PBEsol predicts that α-CsPbCl₃ has a hole effective mass (harmonic mean over directions) of 0.176 m_0.
WC predicts that a bismuth dopant on a niobium site in a sheet of NbSe₂ (dopant: Bi, 25%) (remark: doubtful) has a density of states N(E) averaged over approximately E_F ± 0.4 eV of 0.527 states/eV per atom.
PBEsol gives a molybdenum dopant on a tantalum site in BTaO₄ (space group No. 141) (1 of 6 replaced) a substitution energy E_sub of 4.24 eV.
WC predicts that WMoTe4 (space group P-3m1) has a calculated max. energy gap near E_F of 0.726 eV and a calculated ε(lowest unoccupied) − ε(highest occupied) of 0.726 eV.